First-principles data

[MS2] AgCuCl6 in R-3, at 3 GPa: N(E) within ~0.2 eV of E_F = 0.684 states/eV per atom